| Compound | Symmetry | Case | Functional | Remark | Metastable E(7+/6+) - E_VBM [eV] | Metastable E_CBM - E(7+/6+) [eV] |
|---|---|---|---|---|---|---|
| monoclinic HfO2 | P21/c | C on O's site next to Nb on Hf's site | HSE | C_O–Nb_Hf(+7) may not be converged | 2.51 | 3.18 |